## ordered Sn₀.₅Si₀.₅O₂ [Cmmm], +2.4% biaxial strain in the (010) plane
MACE-MPA-0 (machine-learned potential) results
lowest optical phonon frequency at Γ (imaginary shown as negative): 171.2 cm^-1

## Ge3Si [P63mc], -2.4% biaxial strain in the (0001) plane
GFN1-xTB (tight binding) results
lowest optical phonon frequency at Γ (imaginary shown as negative): 41.59 cm^-1

## w-indium nitride, -0.75% uniaxial strain along [1-100]
r2SCAN results
lowest optical phonon frequency at Γ (imaginary shown as negative): 85.98 cm^-1

## ZrCoSi₂ (zirconium cobalt silicide) [Pmn2₁]
PET-OMat-S (machine-learned potential) results
lowest optical phonon frequency at Γ (imaginary shown as negative): 123.8 cm^-1

## InAlP2 [P-4m2], -1% uniaxial strain along [001]
GFN1-xTB (tight binding) results
lowest optical phonon frequency at Γ (imaginary shown as negative): 66.77 cm^-1

## ordered InSe₀.₅S₀.₅ [P-6m2], +1% biaxial strain in the (0001) plane
PBE+D3(BJ) results
lowest optical phonon frequency at Γ (imaginary shown as negative): 19.98 cm^-1

## cubic Laves phase LuAl₂, on the lattice of ScAl2
PBE results
lowest optical phonon frequency at Γ (imaginary shown as negative): 120.6 cm^-1

## Ga₂AsCl [Pmn2₁], -1% biaxial strain in the (001) plane
PET-MAD-S 1.6 (machine-learned potential) results
lowest optical phonon frequency at Γ (imaginary shown as negative): 45.14 cm^-1